First-principles data

formula & space group & case & theory & remark & result & expt. \\
\hline
In$_3$AlAs$_4$ & P$\bar{4}$3m & Cr$_\text{In}$ center, alloy with ordered site occupancies & DFT-HSE06 & spin-orbit coupling matters here, and is left out; less sure for a partly filled d or f shell; this method missed its lab check & trap level E$_t$ − E$_v$ (0/1-) 0.54 eV; trap depth E$_c$ − E$_t$ (0/1-) 0.49 eV & - \\
wurtzite GaN & P63mc & Co on Ga's site, net spin 4 μB at charge 0 and 3 μB at charge -1 & DD-r²SCAN & - & trap level E$_t$ − E$_v$ (0/1-) 1.68 eV; trap depth E$_c$ − E$_t$ (0/1-) 2.01 eV & - \\
substitutional W on the Hf site in freestanding 1T-HfS$_2$ monolayer & - & - & dielectric-dependent range-separated hybrid r²SCAN & such values missed their lab check & trap level E$_t$ − E$_v$ (0/1-) 1.84 eV; trap depth E$_c$ − E$_t$ (0/1-) 1.22 eV; (0/-1) charge transition level relative to the vacuum level -5.66 eV & - \\
an adatom of H on free-standing monolayer 2H-WTe2 & - & - & dielectric-dependent range-separated hybrid r²SCAN & the same atoms are lower as another defect; such values missed their lab check & trap level E$_t$ − E$_v$ (1+/0) 1.14 eV; trap depth E$_c$ − E$_t$ (1+/0) 0.76 eV; (+1/0) charge transition level relative to the vacuum level -4.06 eV; trap level E$_t$ − E$_v$ (0/1-) 1.44 eV; trap depth E$_c$ − E$_t$ (0/1-) 0.46 eV; (0/-1) charge transition level relative to the vacuum level -3.76 eV & - \\
β-trisilicon tetranitride & - & Pt$_\text{Si}$ center, spin-polarized, total moment 0 μB at charge state 0 and 1 μB at charge state -1 & DFT-r2SCAN & this method missed its lab check & trap level E$_t$ − E$_v$ (0/1-) 1.58 eV; trap depth E$_c$ − E$_t$ (0/1-) 3.41 eV & - \\
C_Se in a puckered SnSe single layer without substrate & - & - & DFT-HSE06 & depends on the cell's size; one charge is never the lowest in HSE06 (negative U); an unsure charge correction; a charge is only barely stable; such values missed their lab check & trap level E$_t$ − E$_v$ (2+/1+) 0.24 eV; trap depth E$_c$ − E$_t$ (2+/1+) 1.36 eV; (+2/+1) charge transition level relative to the vacuum level -4.53 eV & - \\
free-standing monolayer 2H-WS$_2$ with V replacing W beside a missing S atom & - & - & r²SCAN+rVV10 & such values missed their lab check & trap level E$_t$ − E$_v$ (1+/0) -0.26 eV; trap depth E$_c$ − E$_t$ (1+/0) 2.24 eV; (+1/0) charge transition level relative to the vacuum level -6.22 eV; trap level E$_t$ − E$_v$ (0/1-) 0.66 eV; trap depth E$_c$ − E$_t$ (0/1-) 1.31 eV; (0/-1) charge transition level relative to the vacuum level -5.29 eV & - \\
interstitial C inside the layer in free-standing monolayer InSe & - & - & rev-vdW-DF2 & such values missed their lab check & trap level E$_t$ − E$_v$ (2+/1+) -0.56 eV; trap depth E$_c$ − E$_t$ (2+/1+) 2.03 eV; (+2/+1) charge transition level relative to the vacuum level -6.72 eV; trap level E$_t$ − E$_v$ (1-/2-) 2.04 eV; trap depth E$_c$ − E$_t$ (1-/2-) -0.57 eV; (-1/-2) charge transition level relative to the vacuum level -4.12 eV & - \\
HfO2 & Pca21 & W on Hf's site, in its lowest form at each charge & DFT-HSE06 & not checked against measurements & trap level E$_t$ − E$_v$ (2+/1+) 3.00 eV; pressure coefficient of the energy separation from the VBM up to the (+2/+1) level -4 meV/GPa; d(E$_C$ − E$_T$)/dp, +2/+1 level 13 meV/GPa & - \\
rutile (titanium(IV) oxide) & - & Al$_\text{i}$ center & DD-RSH-CAM & a lower state may be missing; this method missed its lab check & trap level E$_t$ − E$_v$ (3+/2+) 3.33 eV; trap depth E$_c$ − E$_t$ (3+/2+) 0.76 eV & - \\
magnesium monoxide (MgO) & Fm$\bar{3}$m & Pb$_\text{Mg}$ center & G₀W₀@r²SCAN + r²SCAN relaxation energies & spin-orbit coupling matters here, and is left out; an unsure finite-size correction; the host's gap may be too narrow; not converged with the cell's size; not checked against measurements & trap level E$_t$ − E$_v$ (2+/1+) 3.45 eV & - \\
zinc-blende GaP & F-43m & Fe on Ga's site & DD-RSH-CAM & less sure for a partly filled d or f shell; this method missed its lab check & trap level E$_t$ − E$_v$ (0/1-) 0.86 eV; trap depth E$_c$ − E$_t$ (0/1-) 1.45 eV & GaP (F-43m): defect level above the valence band = 0.85 eV (for Fe, single acceptor (0/-)), defect level below the conduction band = 0.26 eV (for Fe, acceptor, one of two levels) \\
hafnium zirconate (HfZrO$_4$) & Cmmm & S$_\text{O}$ center, at the 4j Wyckoff position with 2 Hf and 1 Zr nearest neighbors at an average distance of 2.10 Å & DD-RSH-CAM & - & trap level E$_t$ − E$_v$ (4+/0) 2.78 eV; trap depth E$_c$ − E$_t$ (4+/0) 3.67 eV & - \\
carbon (C) & Fd$\bar{3}$m & Ga$_\text{C}$ center & DFT-HSE06 & the host's gap may be too narrow; not checked against measurements & trap level E$_t$ − E$_v$ (0/1-) 1.02 eV; trap depth E$_c$ − E$_t$ (0/1-) 4.28 eV & - \\
Ti_ads on the Se surface of free-standing monolayer 2H-WSSe (Janus) & - & - & rev-vdW-DF2 & such values missed their lab check & trap level E$_t$ − E$_v$ (2+/1+) -0.38 eV; trap depth E$_c$ − E$_t$ (2+/1+) 2.13 eV; (+2/+1) charge transition level relative to the vacuum level -6.02 eV & - \\
a vacancy of Se in free-standing monolayer WSe2 (2H) under 4% biaxial tension & - & - & DFT-HSE06 & a charge is only barely stable; such values missed their lab check & trap level E$_t$ − E$_v$ (0/1-) 1.45 eV; trap depth E$_c$ − E$_t$ (0/1-) 0.03 eV; (0/-1) charge transition level relative to the vacuum level -4.14 eV & - \\